Calculated properties

Task: estimate the rev-vdW-DF2 result for adsorbed AlI on NiAl(110) (mixed Al/Ni termination, I precoverage 3.2 nm⁻²) (slab cell with a surface area of 0.94 nm²).
Answer: shortest bond from adsorbate Al to surface Ni 2.34 Å, shortest bond from adsorbate Al to surface Al 2.79 Å and Al-I bond length within the adsorbate 2.49 Å